Calculated properties

When a C substitutional on As in monoclinic SiAs (atomic position 4i: 0.33, 0, 0.33) is calculated with r2SCAN+rVV10 with HSE06 band edges, the emission width at 300 K (electron capture at charge 0) is 0.21 eV.
When a Zr substitutional on Sc in ScOCl (space group Pmmn, No. 59) is calculated with r2SCAN+rVV10 with HSE06 band edges, the emission width at 300 K (hole capture at charge 0) is 0.60 eV.